Formula, Space group, Case, Method, Remark, Highest-frequency Γ mode without LO–TO splitting [1/cm]
InAl4N2P3, R3m, biaxially strained by +1% in the (10-10) plane, r2SCAN meta-GGA, without LO-TO splitting, 716